Calculated properties

According to r²SCAN, Ti₇Ge (Pnma, No. 62) has a heat of formation of -0.23 eV atom⁻¹.